First-principles data

When a sheet of In2Ga4Se3Te2S is calculated with revPBE (remark: doubtful: it includes the strain energy of another functional's geometry), the enthalpy of mixing from the two-dimensional end members In6Se3Te2S and Ga6Se3Te2S of the same structure type is 6.042 meV atom⁻¹.